Calculated properties

Ti3Ru4Ir2Al3 (P-3m1) (on the lattice of Ti3Ru4Ni2Al3) was studied in TM (remark: doubtful: the average over energy may be far from the value at the Fermi level itself, and can even change the other way), where its electronic density of states near the Fermi level (within about 0.4 eV) equals 0.485 states/eV per atom.
Within WC, TiNbSi4 (C2/m) (+3% biaxial strain in the (001) plane) is found to have an electronic density of states near the Fermi level (within about 0.4 eV) of 0.454 states/eV per atom.
In$_4$B$_2$P$_5$Sb (P3m1, no. 156) (on the lattice of Ga4B2P5Sb) was studied in rMS-RPBEl (remark: doubtful), where its electronic density of states near the Fermi level (within about 0.4 eV) equals 0.134 states/eV per atom.
Within optB86b-vdW, ZrAuIn (P$\bar{4}$2m, no. 111) is found to have an electronic density of states near the Fermi level (within about 0.4 eV) of 0.629 states/eV per atom.
Within PBEsol, Ba$_3$Tl$_2$O$_6$ (I4/mmm, no. 139) (on the lattice of Ba3In2O6) is found to have an electronic density of states near the Fermi level (within about 0.4 eV) of 0.070 states/eV per atom.
Hf$_3$Co$_2$Ru$_2$Si$_5$ (Pmm2, no. 25) (on the lattice of Hf3Co2Ni2Si5) was studied in BEEF-vdW, where its electronic density of states near the Fermi level (within about 0.4 eV) equals 0.471 states/eV per atom.
HfFe$_2$Pd$_9$ (P4/mmm, no. 123) (+2% biaxial strain in the (110) plane) was studied in r²SCAN, where its electronic density of states near the Fermi level (within about 0.4 eV) equals 0.623 states/eV per atom, its spin polarization near the Fermi level equals -30.58 % and its maximum local spin moment equals 3.567 μ_B.
Within LAK, Hf$_4$TaSe$_5$Te$_5$ (P3m1, no. 156) is found to have an electronic density of states near the Fermi level (within about 0.4 eV) of 0.262 states/eV per atom.